DFT results

| Formula | Symmetry | Theory | Result |
|---|---|---|---|
| monoclinic Sc$_{6}$C$_{2}$SeS$_{3}$ | #12 | r²SCAN | Drude plasma frequency 3.18 eV; v$_{F}$,rms 4.44 ×10⁵ m/s; ρλ 22.7 ×10⁻¹⁶ Ω m²; lowest free-carrier plasma energy 2.66 eV; maximum Drude plasma frequency 3.73 eV; ρ$_{0λ}$ along the best axis 17.1 ×10⁻¹⁶ Ω m² |
| rhombohedral Ba$_{2}$AuAl$_{6}$Si$_{4}$ | #166 | r²SCAN | Drude plasma frequency 2.20 eV; v$_{F}$,rms 5.05 ×10⁵ m/s; ρλ 55.7 ×10⁻¹⁶ Ω m²; lowest free-carrier plasma energy 1.53 eV; maximum Drude plasma frequency 2.46 eV; ρ$_{0λ}$ along the best axis 45.0 ×10⁻¹⁶ Ω m² |
| Li3Pt2In3 | R3m | r²SCAN | Drude plasma frequency 6.43 eV; v$_{F}$,rms 8.98 ×10⁵ m/s; ρλ 12.0 ×10⁻¹⁶ Ω m²; lowest free-carrier plasma energy 5.88 eV; maximum Drude plasma frequency 6.69 eV; ρ$_{0λ}$ along the best axis 10.9 ×10⁻¹⁶ Ω m² |
| Ca3PtAl3Sn2 | P-62m | r²SCAN | Drude plasma frequency 3.35 eV; v$_{F}$,rms 5.82 ×10⁵ m/s; ρλ 27.5 ×10⁻¹⁶ Ω m²; lowest free-carrier plasma energy 3.06 eV; maximum Drude plasma frequency 3.49 eV; ρ$_{0λ}$ along the best axis 26.1 ×10⁻¹⁶ Ω m² |
| tetragonal Hf$_{4}$GaGe | #97 | r²SCAN | Drude plasma frequency 3.50 eV; v$_{F}$,rms 3.93 ×10⁵ m/s; ρλ 16.9 ×10⁻¹⁶ Ω m²; lowest free-carrier plasma energy 3.04 eV; maximum Drude plasma frequency 4.27 eV; ρ$_{0λ}$ along the best axis 11.2 ×10⁻¹⁶ Ω m² |
| monoclinic PaRuIn | #12 | r²SCAN | Drude plasma frequency 2.58 eV; v$_{F}$,rms 3.08 ×10⁵ m/s; ρλ 23.7 ×10⁻¹⁶ Ω m²; lowest free-carrier plasma energy 1.79 eV; maximum Drude plasma frequency 2.95 eV; ρ$_{0λ}$ along the best axis 17.8 ×10⁻¹⁶ Ω m² |
| monoclinic Ca$_{8}$NiAu$_{2}$ | #12 | r²SCAN | Drude plasma frequency 2.70 eV; v$_{F}$,rms 3.46 ×10⁵ m/s; ρλ 25.7 ×10⁻¹⁶ Ω m²; lowest free-carrier plasma energy 2.30 eV; maximum Drude plasma frequency 3.13 eV; ρ$_{0λ}$ along the best axis 21.2 ×10⁻¹⁶ Ω m² |
| Y3Ru4Si12 | Cmce | r²SCAN | Drude plasma frequency 1.82 eV; v$_{F}$,rms 3.19 ×10⁵ m/s; ρλ 51.5 ×10⁻¹⁶ Ω m²; lowest free-carrier plasma energy 1.77 eV; maximum Drude plasma frequency 1.85 eV; ρ$_{0λ}$ along the best axis 50.7 ×10⁻¹⁶ Ω m² |
| orthorhombic Zr$_{3}$MnSi$_{2}$ | #62 | r²SCAN | Drude plasma frequency 1.76 eV; v$_{F}$,rms 1.97 ×10⁵ m/s; ρλ 34.0 ×10⁻¹⁶ Ω m²; lowest free-carrier plasma energy 1.68 eV; maximum Drude plasma frequency 1.86 eV; ρ$_{0λ}$ along the best axis 32.4 ×10⁻¹⁶ Ω m² |
| orthorhombic Y$_{3}$CTe$_{2}$ | #71 | r2SCAN+rVV10 | Drude plasma frequency 3.24 eV; v$_{F}$,rms 5.24 ×10⁵ m/s; ρλ 25.5 ×10⁻¹⁶ Ω m²; lowest free-carrier plasma energy 1.87 eV; maximum Drude plasma frequency 3.78 eV; ρ$_{0λ}$ along the best axis 18.7 ×10⁻¹⁶ Ω m² |
| Y2InAl | P4/mmm | r²SCAN | Drude plasma frequency 3.50 eV; v$_{F}$,rms 5.10 ×10⁵ m/s; ρλ 24.1 ×10⁻¹⁶ Ω m²; lowest free-carrier plasma energy 3.27 eV; maximum Drude plasma frequency 3.62 eV; ρ$_{0λ}$ along the best axis 23.1 ×10⁻¹⁶ Ω m² |
| tetragonal NdMn$_{2}$Si$_{2}$ | #139 | r²SCAN | Drude plasma frequency 2.46 eV; v$_{F}$,rms 2.57 ×10⁵ m/s; ρλ 21.4 ×10⁻¹⁶ Ω m²; lowest free-carrier plasma energy 2.22 eV; maximum Drude plasma frequency 2.88 eV; ρ$_{0λ}$ along the best axis 16.1 ×10⁻¹⁶ Ω m² |
| tetragonal La$_{4}$Cu$_{5}$Sb$_{8}$ | #99 | r²SCAN | Drude plasma frequency 4.42 eV; v$_{F}$,rms 10.5 ×10⁵ m/s; ρλ 29.4 ×10⁻¹⁶ Ω m²; lowest free-carrier plasma energy 0.48 eV; maximum Drude plasma frequency 5.41 eV; ρ$_{0λ}$ along the best axis 19.8 ×10⁻¹⁶ Ω m² |
| monoclinic CaAu$_{11}$Al | #12 | r²SCAN | Drude plasma frequency 5.09 eV; v$_{F}$,rms 8.33 ×10⁵ m/s; ρλ 16.7 ×10⁻¹⁶ Ω m²; lowest free-carrier plasma energy 4.33 eV; maximum Drude plasma frequency 5.70 eV; ρ$_{0λ}$ along the best axis 13.6 ×10⁻¹⁶ Ω m² |
| tetragonal Zr$_{5}$NbRh$_{4}$ | #123 | r²SCAN | Drude plasma frequency 4.43 eV; v$_{F}$,rms 4.13 ×10⁵ m/s; ρλ 11.0 ×10⁻¹⁶ Ω m²; lowest free-carrier plasma energy 2.51 eV; maximum Drude plasma frequency 5.12 eV; ρ$_{0λ}$ along the best axis 8.29 ×10⁻¹⁶ Ω m² |
| SrLa4N5 | Immm | r²SCAN | Drude plasma frequency 1.63 eV; v$_{F}$,rms 1.69 ×10⁵ m/s; ρλ 34.7 ×10⁻¹⁶ Ω m²; lowest free-carrier plasma energy 1.14 eV; maximum Drude plasma frequency 2.29 eV; ρ$_{0λ}$ along the best axis 18.8 ×10⁻¹⁶ Ω m² |
| trigonal Y$_{3}$RuIr$_{2}$ | #164 | r²SCAN | Drude plasma frequency 5.78 eV; v$_{F}$,rms 8.28 ×10⁵ m/s; ρλ 12.7 ×10⁻¹⁶ Ω m²; lowest free-carrier plasma energy 5.76 eV; maximum Drude plasma frequency 5.82 eV; ρ$_{0λ}$ along the best axis 12.5 ×10⁻¹⁶ Ω m² |
| orthorhombic Ti$_{5}$Ta$_{5}$Si$_{6}$ | #38 | r²SCAN | Drude plasma frequency 2.40 eV; v$_{F}$,rms 2.20 ×10⁵ m/s; ρλ 20.8 ×10⁻¹⁶ Ω m²; lowest free-carrier plasma energy 1.74 eV; maximum Drude plasma frequency 3.26 eV; ρ$_{0λ}$ along the best axis 12.4 ×10⁻¹⁶ Ω m² |
| tetragonal Zr$_{8}$In | #139 | r²SCAN | Drude plasma frequency 2.80 eV; v$_{F}$,rms 2.76 ×10⁵ m/s; ρλ 18.5 ×10⁻¹⁶ Ω m²; lowest free-carrier plasma energy 2.65 eV; maximum Drude plasma frequency 2.87 eV; ρ$_{0λ}$ along the best axis 17.9 ×10⁻¹⁶ Ω m² |
| L11 CoPt | - | r²SCAN | Drude plasma frequency 6.92 eV; v$_{F}$,rms 5.31 ×10⁵ m/s; ρλ 6.54 ×10⁻¹⁶ Ω m²; lowest free-carrier plasma energy 5.45 eV; maximum Drude plasma frequency 7.55 eV; ρ$_{0λ}$ along the best axis 5.43 ×10⁻¹⁶ Ω m² |
| ZrCo4Ga | F-43m | r²SCAN | Drude plasma frequency 3.41 eV; v$_{F}$,rms 1.98 ×10⁵ m/s; ρλ 9.05 ×10⁻¹⁶ Ω m²; current spin polarisation P -13 % |
| orthorhombic CuPt$_{2}$RhO$_{6}$ | #65 | r2SCAN+U | Drude plasma frequency 2.16 eV; v$_{F}$,rms 2.30 ×10⁵ m/s; ρλ 29.9 ×10⁻¹⁶ Ω m²; lowest free-carrier plasma energy 1.15 eV; maximum Drude plasma frequency 3.23 eV; ρ$_{0λ}$ along the best axis 17.6 ×10⁻¹⁶ Ω m² |
| Ba3CaPt | Pm-3m | r²SCAN | Drude plasma frequency 2.63 eV; v$_{F}$,rms 4.61 ×10⁵ m/s; ρλ 33.4 ×10⁻¹⁶ Ω m² |
| tetragonal La$_{2}$ZnSn | #123 | r²SCAN | Drude plasma frequency 2.90 eV; v$_{F}$,rms 3.92 ×10⁵ m/s; ρλ 25.0 ×10⁻¹⁶ Ω m²; lowest free-carrier plasma energy 2.84 eV; maximum Drude plasma frequency 3.02 eV; ρ$_{0λ}$ along the best axis 24.7 ×10⁻¹⁶ Ω m² |
| rhombohedral Hf$_{3}$TiAl$_{8}$ | #160 | r²SCAN | Drude plasma frequency 1.92 eV; v$_{F}$,rms 3.39 ×10⁵ m/s; ρλ 53.7 ×10⁻¹⁶ Ω m²; lowest free-carrier plasma energy 1.91 eV; maximum Drude plasma frequency 1.92 eV; ρ$_{0λ}$ along the best axis 53.4 ×10⁻¹⁶ Ω m² |
| Au4InBi | Cmcm | r²SCAN | Drude plasma frequency 4.91 eV; v$_{F}$,rms 8.02 ×10⁵ m/s; ρλ 17.5 ×10⁻¹⁶ Ω m²; lowest free-carrier plasma energy 3.78 eV; maximum Drude plasma frequency 5.40 eV; ρ$_{0λ}$ along the best axis 14.6 ×10⁻¹⁶ Ω m² |
| monoclinic Mg$_{2}$AuGa$_{2}$ | #12 | r²SCAN | Drude plasma frequency 6.00 eV; v$_{F}$,rms 9.45 ×10⁵ m/s; ρλ 13.7 ×10⁻¹⁶ Ω m²; lowest free-carrier plasma energy 4.37 eV; maximum Drude plasma frequency 6.85 eV; ρ$_{0λ}$ along the best axis 11.0 ×10⁻¹⁶ Ω m² |
| orthorhombic Ca$_{3}$Ag$_{3}$Zn$_{2}$ | #63 | r²SCAN | Drude plasma frequency 3.94 eV; v$_{F}$,rms 5.55 ×10⁵ m/s; ρλ 19.5 ×10⁻¹⁶ Ω m²; lowest free-carrier plasma energy 2.71 eV; maximum Drude plasma frequency 4.64 eV; ρ$_{0λ}$ along the best axis 14.2 ×10⁻¹⁶ Ω m² |
| Sr5Sn3F | I4/mcm | r²SCAN | Drude plasma frequency 1.16 eV; v$_{F}$,rms 2.03 ×10⁵ m/s; ρλ 82.4 ×10⁻¹⁶ Ω m²; lowest free-carrier plasma energy 0.95 eV; maximum Drude plasma frequency 1.49 eV; ρ$_{0λ}$ along the best axis 50.9 ×10⁻¹⁶ Ω m² |
| trigonal Mn$_{2}$IrTe$_{6}$ | #162 | r2SCAN+rVV10 | Drude plasma frequency 2.47 eV; v$_{F}$,rms 4.65 ×10⁵ m/s; ρλ 41.1 ×10⁻¹⁶ Ω m²; lowest free-carrier plasma energy 2.27 eV; maximum Drude plasma frequency 2.57 eV; ρ$_{0λ}$ along the best axis 38.6 ×10⁻¹⁶ Ω m² |
| hexagonal SrCa$_{4}$InAl$_{5}$ | #187 | r²SCAN | Drude plasma frequency 2.69 eV; v$_{F}$,rms 3.80 ×10⁵ m/s; ρλ 28.0 ×10⁻¹⁶ Ω m²; lowest free-carrier plasma energy 2.63 eV; maximum Drude plasma frequency 2.81 eV; ρ$_{0λ}$ along the best axis 27.7 ×10⁻¹⁶ Ω m² |
| tetragonal SrAl$_{2}$Sn$_{2}$ | #139 | r²SCAN | Drude plasma frequency 6.40 eV; v$_{F}$,rms 11.4 ×10⁵ m/s; ρλ 14.8 ×10⁻¹⁶ Ω m²; lowest free-carrier plasma energy 2.31 eV; maximum Drude plasma frequency 7.66 eV; ρ$_{0λ}$ along the best axis 10.6 ×10⁻¹⁶ Ω m² |